{"formula": "Zn6S5Te", "sg": "C2", "xc": "DFT-PBEsol", "hole effective mass (harmonic mean over directions) [m_0]": 0.337}
{"formula": "fergusonite NbDyO4", "xc": "HISS", "hole effective mass (harmonic mean over directions) [m_0]": 1.544, "maximum site-projected spin moment [Bohr magnetons]": 4.940}
{"formula": "zircon-type HfSiO4", "case": "uniaxially strained by -0.75% along [110]", "xc": "DFT-r2SCAN", "hole effective mass (harmonic mean over directions) [m_0]": 2.256, "E(ε) − E(0) [meV atom⁻¹]": 0.378, "longitudinal stress in uniaxial tension (+) or compression (−) [GPa]": -1.322}
{"formula": "tetragonal Mg4KPAs2", "sg": "#123", "case": "at 4 gigapascals", "xc": "DFT-r2SCAN", "remark": "doubtful", "hole effective mass (harmonic mean over directions) [m_0]": 0.570}